Computed values

Crystal	Space group	Case	Method	Remark	Result
surface reaction SiHCl$_{3}$* → SiHCl$_{2}$* + Cl* on silicon-terminated tetragonal WSi$_{2}$(112) precovered with 4.8 CH$_{3}$/nm²	-	lateral cell area: 1.24 nm²	rev-vdW-DF2	the barrier may be too high, as the path starts above the reactants' lowest state; the layer rearranges into a higher form than its reference, and a lower one may exist	silicon-chlorine distance in the activated complex (bond being broken) 2.21 Å; magnitude of the TS imaginary frequency with the slab atoms held fixed 48 cm⁻¹; Bader charge on the adsorbate in the transition state (net) -0.49 e; zero-point vibrational energy correction to the forward reaction barrier -0.03 eV
2H-MoSe$_{2}$	-	Sc$_{\mathrm{Mo}}$ center	r²SCAN+rVV10	the spin is unsure	unpaired-spin count for q = -2 1; unpaired-spin count for q = -3 0.0; on-site magnetic moment of Sc in the -2 charge state, integrated over the PAW sphere 0.06 μ_B
α-Al2O3	R-3c	Cr on Al's site, charge +1, spin 1, about C1 symmetry	DD-PBE0 on HSE06 geometries	-	total spin population on the Al atoms 0.02 electrons; total spin population on the Cr atoms 1.96 electrons; total spin population on the O atoms 0.02 electrons
amorphous InZnO_x (In/Zn = 1/5)	-	O atom (bonded to 4 Zn; 3.33 Å from the defect) (the higher in coupling of 2 such) at an O vacancy (charge 0; the missing O was bonded to 1 In and 3 Zn; nearest metals Zn at 1.7 Å, Zn at 1.7 Å, Zn at 1.7 Å, In at 2.5 Å and In at 3.4 Å)	HSE06 on r²SCAN geometries	such values missed their lab check; a learned potential made the glass; the sign means little, as η is near 1	oxygen-17 quadrupolar coupling C_Q 1.76 MHz
borosilicate glass with an atomic ratio B:Si = 4:15 (modeled as Si$_{30}$B$_{8}$O$_{72}$)	-	reaction B-O + HCl → B-Cl + H-O of one molecule with one B-O bond, mean from a sample of 3 typical bonds	r²SCAN on r²SCAN+rVV10 geometries	the same calculation in r2SCAN+rVV10 missed its lab check on reaction energies; the glass is a bond-switching model; at some sites the attacked bond doesn't fully break	Δ$_{r}$E relative to the infinitely separated molecule and glass, negative if exoergic 0.79 eV
a 2-atom Co cluster on α-cristobalite SiO2(101) with 4.9 NH2 per nm²	-	lowest form found, unreacted with the surface	HSE06+D3(BJ)//r²SCAN+rVV10	the same calculation in r2SCAN+rVV10 missed its lab check; may include a change of the surface itself; rests on an intact structure that is metastable against reacting with the surface; the surface is metastable, as it has a lower form	energy gain per atom on clustering of isolated adatoms (positive if clustering is favorable) 0.48 eV; detachment energy of one atom to an isolated adatom 0.96 eV; binding energy per atom relative to free atoms (positive = bound) 1.39 eV
bond scission in SiH$_{2}$Br$_{2}$* yielding SiH$_{2}$Br* + Br* on Si-terminated HfSi(210) (axes chosen so that b < c < a)	-	-	r²SCAN+rVV10//rev-vdW-DF2	not checked against measurements	ΔE of reaction with adsorbates at infinite separation -0.51 eV
the aqueous oxidation of the Si-C bond of SiF3-CH2SiH3 (a cluster model of SiC or SiCO) by H2O2	-	3 further explicit waters, etchant at 1 mol/L, multistep oxidation	DLPNO-CCSD(T)/CBS//B3LYP-D4 plus ωB97M-V/SMD solvation	this method missed its lab check	Gibbs free energy barrier at 25 °C (largest rise from the reactants or any preceding minimum) 128.6 kJ/mol; log10 of the Eyring rate constant per bond (s⁻¹) at 25 °C and 1 M etchant -9.7
NH$_{3}$-assisted hydrolysis of the Si–H bond of the silicon cluster model Si(SiH$_{3}$)$_{2}$(OH)-H in aqueous solution	-	3 additional explicit water molecules, 1 M etchant, associative mechanism	LC-ωPBE-D3(BJ)/SMD//B3LYP-D4	this method missed its lab check; in ωB97M-V/SMD it lies below a neighboring minimum, so is no barrier from that side	G$_{rel}$ of the 3rd TS (H transfer, T = 25 °C, zero at separated reactants) 61.7 kJ/mol
diamond cubic Si	Fd-3m	Pt on Si's site next to Te on Si's site, charge +1, spin 1/2, about Cs symmetry, nucleus: Si with 4 Si at 2.34 to 2.36 Å, 5.92 Å from the atom with the most spin	DD-PBE0 on HSE06 geometries	rough, as it's sensitive to the k-mesh; the isotropic part lacks core polarization	²⁹Si a$_{iso}$ -8.95 MHz; anisotropic part b of the silicon-29 hyperfine interaction (where A∥ = a + 2b) -2.30 MHz
monoclinic (P21/c) HfO2 with La on 3.12% of the cation sites, Y on 3.12% of the cation sites and compensating vacancies on 1.56% of the O sites	-	stress-free, one quasi-random Hf30LaYO63 cell	DFT-r2SCAN	not checked against measurements	pseudocubic short-axis length 5.136 Å; b$_{pc}$ (a$_{pc}$ ≤ b$_{pc}$ ≤ c$_{pc}$) 5.209 Å; largest pseudocubic lattice parameter 5.314 Å
cubic SrTiO$_{3}$	Pm$\bar{3}$m, cubic	Rh$_{\mathrm{Sr}}$ center	DFT-HSE06	a further charge may be stable	lowest stable charge state -1 e
GaN	-	Na$_{\mathrm{Ga}}$ center, charge +1, C3v symmetry, local vibrational mode: the highest of 3, 2-fold degenerate, in a phonon gap	RPBE at r²SCAN's lattice	its lab check passed, but had no case like this; the ground state's spin is unsure	harmonic frequency 483 cm⁻¹
reaction Ru(Me-amd)2(CO)2* + O* → Ru(Me-amd)2(CO)* + CO2* on Ru(0001)	-	Me-amd: N,N'-dimethylacetamidinate	RPBE//rev-vdW-DF2	this method puts whole depositions too far uphill	ΔE of reaction with adsorbates at infinite separation 1.20 eV
bixbyite In$_{2}$O$_{3}$	-	Rh$_{\mathrm{In}}$ center, charge +1, spin 1/2, on the In site with 6 O at a mean 2.18 Å, about Ci symmetry, nucleus: Rh with 6 O at 1.99 to 2.05 Å, part of the defect and with the most spin	DD-PBE0 on HSE06 geometries	transition-metal guests' couplings missed their lab check; the orbital term is left out, and may be large	isotropic ¹⁰³Rh hyperfine coupling a 40.7 MHz; anisotropic ¹⁰³Rh hyperfine constant b (A∥ = a + 2b) 25.2 MHz
Mg-W co-doped wurtzite GaN with 6.25% Mg and 2.08% W on the cation sites	-	stress-free, Ga$_{44}$Mg$_{3}$WN$_{48}$ SQS supercell, one configuration	HSE06 on r²SCAN+rVV10 geometries	this method missed its lab check	calculated bandgap energy (counting any defect levels) 2.60 eV
conversion of the ring species cyclo[C(CH$_{2}$O)CHCHCHCH]* to cyclo[C(CHO)CHCHCHCH]* with release of H* onto Rh(100)	-	-	rev-vdW-DF2	not checked against measurements	ΔE of reaction with adsorbates at infinite separation -0.20 eV
Cl replacing Sc at the metastable variant of the coincidence interface between Al$_{3}$Sc(111) and wurtzite AlN(000$\bar{1}$) with N termination	-	most stable site, solute coverage 1 atom per 1.16 nm², 4:13 coincidence cell, 13.9° rotation, AlN strained 3.2% and 3.2%	DFT-r2SCAN	an idealized interface, with no sites tried inside the AlN; the clean interface may be only metastable	smallest Cl-Al spacing around the Cl solute 2.48 Å; smallest Cl-Sc spacing around the Cl solute 2.49 Å; smallest Cl-N spacing around the Cl solute 2.95 Å; QTAIM charge of the Cl solute -0.92 e; volume of the Voronoi polyhedron around the Cl solute 21.6 Å^3
amorphous InZnO_x (In/Zn = 1/2)	-	Zn atom (bonded to 4 O; 3.71 Å from the defect) at an O vacancy holding one H (charge +1; as H on metal; the missing O was bonded to 4 Zn; nearest metals Zn at 1.9 Å, Zn at 1.9 Å, Zn at 2.0 Å, Zn at 2.5 Å and Zn at 3.5 Å)	LAK on r²SCAN geometries	such values missed their lab check; a learned potential made the glass	C_Q(⁶⁷Zn) 17.6 MHz
interstitial Zr in amorphous Si$_{3}$N$_{4}$	-	q = +3, midgap Fermi level, mean over the most stable site in each supercell	HSE06 on r²SCAN geometries	not checked against measurements; a learned potential made the glass; the guest binds to a flaw of the glass in some cells	solution energy relative to a free Zr atom -4.64 eV
hydroxylated h-La$_{2}$O$_{3}$(0001) with 10.0 OH nm⁻²	-	surface O atom (bonded to H and La, and to Al of the adsorbate; 1.1 Å above the adsorbate-free surface's top heavy atom) beside the adsorbed product of the step O-H* + O-AlMe(OiPr)* → (O)2Al(OiPr)* + CH4 (earlier: AlMe2(OiPr) monomer binds at O-H and loses Me as CH4), θ = 0.83 nm⁻²	r²SCAN on r²SCAN+rVV10 geometries	one of several forms of this termination; the surface is metastable, as it has a lower form; the product may have lower forms	ground-state partial charge on O from Bader analysis -1.42 e
Hf(NMe2)4 adsorbed on Ge(111), with one H on each top Ge atom	-	undissociated, 0.80 molecules/nm²	rev-vdW-DF2//r²SCAN+rVV10	not checked against measurements	ΔE$_{ads}$ (negative means binding) -0.53 eV
*Ta(CH$_{3}$O)$_{5}$(NH) + *H → *Ta(CH$_{3}$O)$_{4}$(NH) + *CH$_{3}$OH step over N-terminated ε-phase TaN(10$\bar{1}$1)	-	-	r²SCAN+rVV10//rev-vdW-DF2	the same calculation in rev-vdW-DF2 missed its lab check; a much lower path may exist; further bonds break past the saddle	transition-state energy relative to the separately adsorbed reactants 2.21 eV
beta-Si$_{3}$N$_{4}$	-	nearest-neighbor Si$_{\mathrm{N}}$–Mg$_{\mathrm{Si}}$ pair, 3-fold Si-coordinated N site, mean distance 1.74 Å, total magnetic moment 0 μB for q = -1 and 1 μB for q = -2, metastable configuration for q = -1	DFT-r2SCAN	such values missed their lab check	E(q = -1, R$_{eq}$ of q = -2) − E(q = -1, R$_{eq}$ of q = -1) 1.03 eV; Huang–Rhys factor S for relaxation in charge state -1 from the geometry of charge state -2 25; effective phonon energy ħΩ in charge state -1, along the -1/-2 configuration coordinate 35 meV; E(q = -2, R$_{eq}$ of q = -1) − E(q = -2, R$_{eq}$ of q = -2) 1.46 eV; Huang–Rhys factor S for relaxation in charge state -2 from the geometry of charge state -1 39; effective phonon energy ħΩ in charge state -2, along the -1/-2 configuration coordinate 33 meV